Simulation summary

Within r²SCAN+rVV10, the reaction [C5H7O2]* + Ru(tmm)(CO)3 → [C5H7O2]Ru(tmm)(CO)2* + CO (Ru(tmm)(CO)3 = tricarbonyl(trimethylenemethane)ruthenium) at a full inhibitor layer of acetylacetone (enol) (bound by Hacac + OH* → C5H7O2* + H2O; 2.5 per nm²) on model ruthenium native oxide, disordered RuO₂ on Ru(0001), OH density 3.8 per nm² (1.57 nm² periodic slab model) (remark: one patch of a glass that a learned potential made) is found to have a reacting Ru-O distance at the transition state of 2.77 Å and a reacting Ru-C distance at the transition state of 2.72 Å.